DFT results

With PBEsol on HSE06 geometries, we obtain for aluminum replacing silicon (AlSi) in 4H-silicon carbide [No. 186] (4H polytype, charge 0, spin 1/2, on the hexagonal site of Si, about C1 symmetry, nucleus: C with 4 Si at 1.89 to 1.90 Å, 6.25 Å from the atom with the most spin) (remark: the cell is far too small for this state; sensitive to the k-mesh) an integrated spin magnetization in the atom's Voronoi volume of 0.034 electrons.
With PBEsol on HSE06 geometries, we obtain for C on O's site next to Sr on Zr's site in monoclinic ZrO2 [P21/c] (charge -1, spin 1/2, on the O site with 3 Zr at a mean 2.09 Å, about C1 symmetry, nucleus: Zr with 7 O at 2.05 to 2.27 Å, 3.13 Å from the atom with the most spin) an integrated spin magnetization in the atom's Voronoi volume of 0.015 electrons.